Q: What does LDA give for PbSnSTe (space group P4/mmm) (at 1.5 GPa)?
A: The volume per atom is 27.7 Å^3/atom.